Simulation summary

With r²SCAN, we obtain for LaMgGa3 (space group Cmcm) a spectral position of the reflectivity minimum of 580 nm and a reflectivity at the dip wavelength of 47 %.